{"formula": "tetragonal Co8Pd", "sg": "I4/mmm", "case": "+1% biaxial strain parallel to (001)", "xc": "HSEsol", "remark": "doubtful: the cells may be in different spin or electronic states, so their differences needn't come from the stated change", "density of states within about 0.2 eV of the Fermi level [states/eV per atom]": 0.438, "spin polarisation near the Fermi level [%]": -52.74, "largest spin moment on one atom [μB]": 2.074, "energy relative to the unstrained cell [meV/atom]": 1.589, "mean in-plane stress, positive in tension [GPa]": 1.869}
{"formula": "MgAl2B6", "sg": "R-3m", "xc": "LDA", "volume [Å³/atom]": 8.5}
{"formula": "rhombohedral cesium hexafluoroarsenate", "sg": "R-3m", "xc": "WC", "remark": "without LO-TO splitting", "top optical phonon [cm-1]": 656}
{"formula": "trigonal Ga2In4P3As3", "sg": "P3m1", "case": "P = 4 GPa", "xc": "PBEsol", "remark": "without LO-TO splitting", "top optical phonon [cm-1]": 380}
{"formula": "orthorhombic Al5Mo3", "sg": "Fmm2", "xc": "HSE06", "density of states within about 0.2 eV of the Fermi level [states/eV per atom]": 0.507}
{"formula": "monoclinic AuKP2", "sg": "Cm", "xc": "PBEsol", "calculated smallest direct gap [eV]": 0.959}
{"formula": "monoclinic Cu3TlSeS", "sg": "C2/m", "xc": "r²SCAN", "volume [Å³/atom]": 18.9}
{"formula": "Ag2CuAl", "sg": "Imm2", "xc": "HSE06", "remark": "doubtful: it includes the strain energy of another functional's geometry", "energy of formation [eV/atom]": -0.06}
{"formula": "cubic AgNi3", "sg": "Pm-3m", "xc": "HSE06", "lowest optical phonon at the zone centre (negative if imaginary) [cm⁻¹]": 148.7}
{"formula": "Sc3ZnS", "sg": "Pm-3m", "xc": "PBEsol", "energy of formation [eV/atom]": -0.73}
{"formula": "hexagonal VLiTe2", "sg": "P63/mmc", "xc": "HSE06", "energy of formation [eV/atom]": -0.61}
{"formula": "cubic cadmium selenide", "sg": "Fm-3m", "case": "+2.4% biaxial strain parallel to (110)", "xc": "PBEsol", "remark": "without LO-TO splitting", "top optical phonon [cm-1]": 102, "lab value": "unstrained CdSe (wurtzite, P63mc): zone-centre TO phonon 166 cm⁻¹ (A1 (E parallel to c))"}
{"formula": "monoclinic LuHOSe", "sg": "P21/m", "xc": "MACE-MPA-0 (machine-learned potential)", "shear modulus (Hill average) [GPa]": 27.10, "Young's modulus (Hill average) [GPa]": 70.57, "Poisson's ratio (Hill average)": 0.302, "longitudinal speed of sound in a polycrystal [km/s]": 3.683, "transverse speed of sound in a polycrystal [km/s]": 1.962, "elastic Debye temperature [K]": 259.1}
{"formula": "tetragonal Sn4PtIr", "sg": "P4/mmm", "xc": "WC", "remark": "doubtful: it includes the strain energy of another functional's geometry", "energy of mixing from PtSn2 and IrSn2 in the Fm-3m structure [meV/atom]": -26.74}
{"formula": "Sc2ZnAl", "sg": "P4/mmm", "case": "+3% biaxial strain in the (110) plane", "xc": "HSEsol", "volume [Å³/atom]": 19.4}
{"formula": "tetragonal SnAl3Co4", "sg": "P4/mmm", "xc": "r²SCAN", "elastic constant C33 [GPa]": 282.1, "elastic constant C44 [GPa]": 90.52, "Poisson's ratio (Hill average)": 0.278, "longitudinal speed of sound in a polycrystal [km/s]": 6.541, "transverse speed of sound in a polycrystal [km/s]": 3.626, "elastic Debye temperature [K]": 523.0}
{"formula": "monoclinic AsSAt", "sg": "P21/m", "xc": "r²SCAN", "calculated smallest direct gap [eV]": 1.365}
{"formula": "trigonal HgCd2S2Te", "sg": "P3m1", "xc": "PBEsol", "energy of formation [eV/atom]": -0.39}
{"formula": "tetragonal Fr2AsOCl4F", "sg": "I4mm", "xc": "optB86b-vdW", "remark": "doubtful: it includes the strain energy of another functional's geometry", "energy of formation [eV/atom]": -1.58}
{"formula": "cubic Sn2Sc6C", "sg": "Fm-3m", "xc": "SevenNet-0 (machine-learned potential)", "remark": "without LO-TO splitting", "top optical phonon [cm-1]": 386}
{"formula": "hexagonal SnV4O2Se", "sg": "P-6m2", "xc": "r²SCAN", "volume [Å³/atom]": 13.1}
{"formula": "tetragonal RhNb", "sg": "P4/mmm", "xc": "BEEF-vdW", "calculated band gap [eV]": 0.00, "lab value": "band gap 0 eV (L1_0, a metal, no gap)"}
{"formula": "cubic ZrCaCl6", "sg": "Fm-3m", "xc": "HSE06", "remark": "doubtful", "mean electron mass [m_e]": 1.17}
{"formula": "CaAg2Sn", "sg": "Fm-3m", "xc": "LDA (VWN)+SOC", "remark": "doubtful", "mean Fermi velocity [10⁵ m/s]": 8.959}